Simulation summary

DD-PBE0 on HSE06 geometries gives Se on O's site in monoclinic ZrO2 (P21/c) (charge +1, spin 1/2, on the O site with 3 Zr at a mean 2.09 Å, about C1 symmetry, nucleus: Zr with 6 O at 2.03 to 2.25 Å and 1 Se at 2.95 Å, 2.95 Å from the atom with the most spin) (remark: this charge is never the stable one) a ⁹¹Zr nuclear quadrupole coupling constant (NQCC) of -47.5 MHz and an integrated spin magnetization in the atom's Voronoi volume of 0.028 electrons.